Computed values

Within TASK on r2SCAN geometries, tungsten-doped TiO$_2$ in the anatase (I41/amd) structure (W on 3.12% of Ti sites, 9.1×10²⁰ W atoms per cm³) (periodic charge-neutral doping, pristine r2SCAN lattice constants, SOC not included) (remark: not checked against measurements) is found to have an atom-projected weight of W at the conduction band edge E$_C$ of 6.8 % and a CBM spin splitting (minority − majority) of 0.037 eV. Within LAK on r2SCAN geometries, Ga-site-doped InGaZnO$_4$ (R3m, W/(W + Ga) = 4 at.%, N_W = 4.9×10²⁰ cm⁻³) (Ga, Zn in separate layers, ordered array of neutral dopants, undoped-host r2SCAN cell, site point group 3m, SOC off) (remark: not checked against measurements; another form is close in energy, and other methods may prefer it) is found to have an atom-projected weight of W at the conduction band edge E$_C$ of 0.5 % and a CBM spin splitting (minority − majority) of 0.013 eV.